Simulation summary

With RPBE on rescaled r2SCAN geometries, we obtain for cleavage along the (111) plane of hafnium carbide (space group Fm-3m, #225) (cleaved between atomic layers 1.34 Å apart, one surface Hf-terminated and the other C-terminated) (remark: not checked against measurements; may be of another magnetic state) an unrelaxed work of separation (both surfaces combined) of 10.49 J/m2 and a rigid-block cohesive strength estimated at the separation of maximum traction in r2SCAN of 65.5 GPa.